DFT results

When tetragonal Sc2YAlN4 [P4mm] is calculated with r²SCAN, the CBM effective mass is 0.27 m_e. When orthorhombic Sr2Ge [Pnma] is calculated with WC, the CBM effective mass is 0.11 m_e. When SrMg2As2O8 [P-3] is calculated with HSE, the CBM effective mass is 0.46 m_e. We ran GGA-PBEsol on cubic K2TeBr6 [Fm-3m] (ε_[001] = -2%, uniaxial) and found that its CBM effective mass is 0.34 m_e. We ran GGA-PBEsol on cubic NaBaZrNbO6 [F-43m] and found that its CBM effective mass is 0.48 m_e. We ran GGA-PBEsol on Ba2PbGe2O7 [I4/mmm] (at 10 GPa) and found that its CBM effective mass is 0.51 m_e. We ran r²SCAN on tetragonal RbNa2TcO4 [I-4] and found that its CBM effective mass is 2.94 m_e. When rhombohedral Y3AlO6 [R3] (9 GPa) is calculated with GGA-PBEsol, the CBM effective mass is 0.62 m_e. We ran rev-vdW-DF2 on orthorhombic SO2 [Aea2] (1 GPa) and found that its CBM effective mass is 2.16 m_e. When triclinic HfZrPdS6 [P1] is calculated with WC (remark: doubtful), the CBM effective mass is 0.52 m_e. When monoclinic C4H6N6S3 [C2/c] is calculated with r²SCAN+D3(BJ) (remark: doubtful), the CBM effective mass is 4.79 m_e. When tetragonal KLiSn4I10 [I422] is calculated with optB88-vdW (remark: doubtful), the CBM effective mass is 0.36 m_e. When monoclinic ordered InBr0.8I0.2 [C2/m] (applied [001]–[010] shear of +2.4%) is calculated with WC (remark: doubtful), the CBM effective mass is 0.23 m_e. When orthorhombic Al2Se3 [Imm2] is calculated with r²SCAN, the CBM effective mass is 0.37 m_e. We ran HSE on tetragonal ZnAl2SnN4 [I-42m] and found that its CBM effective mass is 0.23 m_e. We ran GGA-PBEsol on Au4In4TeSe7 [Pm] and found that its CBM effective mass is 0.33 m_e. We ran WC on orthorhombic Cs4Ag2PBi [Amm2] and found that its CBM effective mass is 0.24 m_e. When KGdSeS [P2/m] is calculated with HSE, the CBM effective mass is 0.51 m_e. We ran LDA on orthorhombic Hf2TiSiO8 [Cmm2] (-1% isotropic strain within the (001) plane) (remark: doubtful) and found that its CBM effective mass is 1.42 m_e. We ran PBEsol+D3 on trigonal Al6Te2Se3S [P3m1] (-1% isotropic strain within the (0001) plane) and found that its CBM effective mass is 0.45 m_e. We ran LDA on Zr4O4TeS3 [I4mm] and found that its CBM effective mass is 0.39 m_e. We ran GGA-PBEsol on orthorhombic Ga3Al2P4Sb [Imm2] (+4.5% isotropic strain within the (001) plane) and found that its CBM effective mass is 0.18 m_e. When orthorhombic HgZn4S3Se2 [Imm2] is calculated with r²SCAN, the CBM effective mass is 0.14 m_e. When dry ice (CO2) (1 GPa) is calculated with v2-sregTM, the CBM effective mass is 0.71 m_e. We ran r²SCAN+D3(BJ)-ATM on monoclinic Ca2Ti2SnO8 [C2/m] (ε_[001] = +1.5%, uniaxial) (remark: doubtful) and found that its CBM effective mass is 2.16 m_e. When tetragonal Sr4MgS5 [I4/mmm] is calculated with AM05, the CBM effective mass is 0.44 m_e. When tetragonal Rb2AgBr7 [I4/mmm] is calculated with r²SCAN, the CBM effective mass is 0.22 m_e. We ran r²SCAN-L on tetragonal Li3VO4 [I-42m] (remark: doubtful) and found that its CBM effective mass is 5.86 m_e. We ran MGGAC on Be2Si2P3As [Pm] (P1 order with 50% unlike pairs) and found that its CBM effective mass is 0.29 m_e. We ran WC on trigonal RaMgBiH [P3m1] and found that its CBM effective mass is 0.22 m_e. We ran TASK on Zn3SeTe2 [Cc] and found that its CBM effective mass is 0.15 m_e. When NaTlBr2Cl2 [Cm] is calculated with r²SCAN, the CBM effective mass is 0.52 m_e.